{"compound": "amorphous InGaZnO4 quenched at 270 K/ps", "system": "O atom (bonded to 2 In and 1 Zn; 3.49 Å from the defect) at interstitial H (charge -1; as a hydroxyl; nearest metals In at 2.7 Å, In at 2.8 Å, Ga at 3.2 Å, In at 3.5 Å and Zn at 3.5 Å)", "method": "LAK on r²SCAN geometries", "remark": "such values missed their lab check; a learned potential made the glass; it may ionize in a larger cell; metals trap two of the electrons, and in HSE06 such forms are almost never as stable as charge +1", "¹⁷O NMR quadrupolar coupling parameter C_Q [MHz]": -4.69}